B3LYP-D4/C-PCM with 12 explicit outer waters run on aqueous [Ce(H3SiO4)2(H2O)6]⁺, square antiprismatic, doublet, ligand bound by 2 O, protonated at O ×6; ligand, in any protonation state: silicate finished: mean bond length from Ce to the ligand's O = 2.349 Å, mean bond length from Ce to water = 2.664 Å, number of hydrogen bonds donated to the outer waters = 14, number of hydrogen bonds accepted from the outer waters = 7